{"compound": "orthorhombic MgZnO2 (Pmc2₁) doped with Mo at 3.12% of the Zn sites, i.e. 6.6×10²⁰ Mo per cm³", "system": "ordered alloy, periodic array of neutral dopants, at the undoped r2SCAN lattice, site symmetry 1, no spin-orbit coupling", "method": "LAK on r2SCAN geometries", "remark": "not checked against measurements; another form is close in energy, and other methods may prefer it", "proportion of the CBM wavefunction residing on Mo [%]": 12, "conduction band edge spin splitting (minority minus majority) [eV]": -0.054}
{"compound": "Zn2SnO4 (P4122) with Mo on 6.25% of the Sn sites (7.7×10²⁰ cm⁻³)", "system": "periodic array of neutral dopants, at the undoped r2SCAN lattice, no spin-orbit coupling", "method": "TASK on r2SCAN geometries", "remark": "not checked against measurements", "proportion of the CBM wavefunction residing on Mo [%]": 2.0, "conduction band edge spin splitting (minority minus majority) [eV]": 0.006}